CuInSn2O6 in Pmm2 by DFT-LDA -> electronic density of states near the Fermi level (within about 0.2 eV) 0.280 states/eV per atom, spin polarization near the Fermi level -64.07 %, maximum site-projected spin moment 0.180 μB